First-principles data

With rev-vdW-DF2//r²SCAN+rVV10, we obtain for the reaction O-HfCl3* + H → O-HfCl2* + HCl (ligand's removal by a hydrogen atom; following O-H* + HfCl4 → O-HfCl3* + HCl; the grafted Hf is bonded to one O and one OH of the surface) on α-cristobalite SiO2(101) with 4.9 single silanols per nm² (1.63 nm² cell) (remark: not checked against measurements; a lower path may exist; no saddle was found) a forward reaction barrier from the adsorbed state of 0.73 eV and an overall energy barrier including desorption (largest rise from any state to a later one) of 0.73 eV. Calculations on the initial uptake of bis(2,4-dimethylpentadienyl)ruthenium with no inhibitor on amorphous Si₃N₄ bearing 4.3 NH₂ and 4.3 NH nm⁻² compared with amorphous SiO₂ bearing 4.1 OH nm⁻² (precursor partial pressure 10 Pa) with transition-state theory on ωB97M-V//r²SCAN+rVV10 (no better than guessing on published processes) (remark: r2SCAN+rVV10 missed its lab check on sticking probabilities; first steps on ideal surfaces, not a film's selectivity; one patch of a glass that a learned potential made; the limits are for a further step that takes 1 s or no time; the slab has a lower form; this approach missed its lab check on selectivity; uptake on SiO2 is rough) yield a lower end of the estimated range of log10 of the Si₃N₄ versus SiO₂ uptake-rate ratio at 150 °C of -13.3 and an upper bound of the log10 uptake-rate ratio of Si₃N₄ to SiO₂ at 150 °C of -4.3. Calculations on the point defect N_O in theta-Al₂O₃ (charge +2, spin 1/2, on the O site with 3 Al at a mean 1.83 Å, about C1 symmetry, nucleus: O with 4 Al at 1.81 to 2.10 Å, 3.01 Å from the atom with the most spin) with HSE06 hybrid DFT yield a smallest-magnitude principal value of the ¹⁷O hyperfine tensor of -1.28 MHz, an intermediate-magnitude principal value of the ¹⁷O hyperfine tensor of -1.33 MHz, an oxygen-17 hyperfine interaction tensor eigenvalue farthest from zero of -7.72 MHz and a core-polarisation term of the isotropic ¹⁷O HFCC of 1.51 MHz. With ωB97X-D3(BJ), we obtain for gaseous GeBr4⁻ (doublet, anion of: germanium tetrabromide) a ZPE of 0.077 eV, a smallest harmonic wavenumber of 32 cm^-1 and a highest harmonic frequency ω_max of 275 cm^-1. Calculations on hexafluorobutadiene adsorbed on hydroxylated monoclinic HfO2(-111), with 2.3 terminal OH, 2.3 bridging OH and 2.3 H2O per nm² (coverage 0.76 per nm², reacted: split into F (on Hf) and C4F5 (on O), 1 C-F bond opened) with r²SCAN+rVV10 (remark: not checked against measurements; other products may be lower) yield a reactive adsorption energy from the gas (negative if exothermic) of -2.47 eV. Calculations on polar orthorhombic ZrO₂ (space group 29) with cation-site Ca at 3.12% and compensating O vacancies on 1.56% of the O sublattice (zero stress, one Zr₃₁CaO₆₃ special quasirandom structure (SQS)) with r2SCAN meta-GGA (remark: not checked against measurements) yield a lattice constant a of 5.288 angstrom, a b-axis lattice constant of 5.076 angstrom and a cell parameter c of 5.116 angstrom. With RPBE//rev-vdW-DF2, we obtain for the reaction Ru(dmpd)2* → Ru(CH3C(CH)CHC(CH2)CH3)(dmpd)* + H* on Ru(0001) precovered with 5.0 H per nm² (1.59 nm² cell, dmpd: 2,4-dimethylpentadienyl) (remark: the search may have missed a lower arrangement of the layer; the barrier may be too low, as DFT didn't follow the whole path; any barrier to entering the layer is left out; no saddle, as the path falls straight to the products) a peak energy of the proposed reaction pathway with respect to the gaseous reactant of 1.79 eV. Calculations on gaseous InCpMe⁺ (cation of: (cyclopentadienyl)(methyl)indium) with ωB97M-V//ωB97X-D3(BJ) yield a ground-state 2S + 1 value of 1.